GFN1-xTB (tight binding) gives rock-salt TiN (Fm-3m) (+0.8% biaxial strain in the (111) plane) an E_strain of 1.711 meV/atom and an average in-plane normal stress (+ tensile, − compressive) of 3.041 GPa.

SevenNet-l3i5 (machine-learned potential) predicts that monoclinic ZrTiSiGe (Pm) (-1.6% uniaxial strain along [010]) has an E_strain of 1.569 meV/atom and a uniaxial stress σ (positive in tension) of -1.831 GPa.

PET-OMAD-S (machine-learned potential) gives zincblende zinc telluride (+1.6% biaxial strain in the (001) plane, other dimensions held) an E_strain of 4.635 meV/atom and an average in-plane normal stress (+ tensile, − compressive) of 1.585 GPa.

optB86b-vdW predicts that cubic perovskite lanthanum aluminum oxide (+2% biaxial strain in the (001) plane) has an E_strain of 9.590 meV/atom and an average in-plane normal stress (+ tensile, − compressive) of 7.061 GPa.

PET-OMAD-S (machine-learned potential) gives tetragonal Mg2SnSiN4 (I-4) (+2% biaxial strain in the (001) plane, other dimensions held) an E_strain of 9.264 meV/atom and an average in-plane normal stress (+ tensile, − compressive) of 5.780 GPa.

PET-OMat-S (machine-learned potential) gives rhombohedral BaCo2AsPO8 (R3) (-2% biaxial strain in the (0001) plane) an E_strain of 6.379 meV/atom and an average in-plane normal stress (+ tensile, − compressive) of -3.953 GPa.

GGA-PBEsol predicts that Sn4As3 (R-3m) (+1.2% uniaxial strain along [1-100]) has an E_strain of 0.790 meV/atom and a uniaxial stress σ (positive in tension) of 0.843 GPa.

MACE-MPA-0 (machine-learned potential) predicts that stannite-type copper manganese tin sulfide (+0.75% biaxial strain in the (001) plane) has an E_strain of 0.450 meV/atom and an average in-plane normal stress (+ tensile, − compressive) of 0.463 GPa.

r²SCAN predicts that ζ′-Au5Sn (+1.5% biaxial strain in the (0001) plane) (remark: doubtful: the k-mesh, or the interpolation on it, may be too coarse) has an E_strain of 3.195 meV/atom and an average in-plane normal stress (+ tensile, − compressive) of 1.657 GPa.

GGA-PBE gives wurtzite magnesium monoxide (+0.75% biaxial strain in the (0001) plane) an E_strain of 0.702 meV/atom and an average in-plane normal stress (+ tensile, − compressive) of 1.141 GPa.

MACE-MPA-0 (machine-learned potential) predicts that trigonal MnCoNi (P3m1) (+1.5% biaxial strain in the (0001) plane) has an E_strain of 4.505 meV/atom and an average in-plane normal stress (+ tensile, − compressive) of 4.087 GPa.

MACE-MPA-0 (machine-learned potential) predicts that Zr3MoC4 (C2/m) (+4.5% uniaxial strain along [001], other dimensions held) has an E_strain of 35.65 meV/atom and a uniaxial stress σ (positive in tension) of 18.90 GPa.

SevenNet-l3i5+D3(BJ) (machine-learned potential) predicts that tetragonal Sc4AlN5 (I4/mmm) (+2% uniaxial strain along [100], other dimensions held) has an E_strain of 5.424 meV/atom and a uniaxial stress σ (positive in tension) of 7.931 GPa.

PET-OMAD-S (machine-learned potential) predicts that orthorhombic GeSi5C2 (Pmm2) (+1% biaxial strain in the (001) plane) has an E_strain of 1.684 meV/atom and an average in-plane normal stress (+ tensile, − compressive) of 1.822 GPa.

GFN1-xTB (tight binding) predicts that Ga6AlAs6Sb (Cm) (-0.8% biaxial strain in the (001) plane) has an E_strain of 0.936 meV/atom and an average in-plane normal stress (+ tensile, − compressive) of -0.773 GPa.

PET-OMAD-S (machine-learned potential) predicts that HfZr2TiO8 (C222) (+2% biaxial strain in the (001) plane) has an E_strain of 5.664 meV/atom and an average in-plane normal stress (+ tensile, − compressive) of 3.434 GPa.